First-principles data

Crystal & Symmetry & Theory & Enthalpy of formation [eV per atom] & experiment \\
\hline
CsIn$_2$AcI$_6$ & R3 & r2SCAN+rVV10 & -1.22 & - \\
Ca$_3$Al$_2$Ge$_2$ & C2/m & r²SCAN & -0.52 & - \\
Mg$_2$InIrO$_6$ & R3 & r²SCAN & -1.89 & - \\
CrRh2O6 & P-31m & r²SCAN & -1.24 & - \\
WCo$_2$RuP$_4$ & P-6m2 & r²SCAN & -0.47 & - \\
Au(O$_2$)F$_4$ & P-1 & r2SCAN+rVV10 & -0.79 & - \\
Ba$_8$IrZn$_2$ & C2/m & r2SCAN+rVV10 & -0.10 & - \\
Cs2BaOs3O12 & R-3m & r²SCAN & -1.55 & - \\
SrCaCu(PO$_4$)$_2$ & P-1 & r2SCAN+U & -2.75 & - \\
Ba$_6$IrPd & C2/m & r2SCAN+rVV10 & -0.26 & - \\
MgNi7As2 & I4/mmm & r²SCAN & -0.15 & - \\
TiVGe & P4/nmm & r²SCAN & -0.63 & - \\
LiYbW$_2$O$_8$ & P2/c & r²SCAN & -2.65 & - \\
LiRuTeO$_6$ & P4$_2$nm & r²SCAN & -1.26 & - \\
ScNiPtCu & Pmmm & r²SCAN & -0.66 & - \\
Ba$_2$Bi$_2$Se$_5$ & Ima2 & r2SCAN+rVV10 & -1.22 & - \\
Sr$_2$MgAu$_3$Al$_4$ & P-4m2 & r²SCAN & -0.57 & - \\
CuFeCrTe4 & P4122 & r²SCAN & -0.22 & - \\
lithium cyanide (LiCN) & Pnma & r²SCAN & -0.33 & formation enthalpy -121 kJ/mol \\
CsK$_2$FeCl$_5$ & I4/mcm & r2SCAN+U+rVV10 & -1.93 & - \\
LaRhAs$_2$ & R-3m & r²SCAN & -1.11 & - \\
HfPdPtAu & I-4m2 & r²SCAN & -0.85 & - \\
MgNi10P3 & Fm-3m & r²SCAN & -0.41 & - \\
LaAuO & P4/nmm & r²SCAN & -2.40 & - \\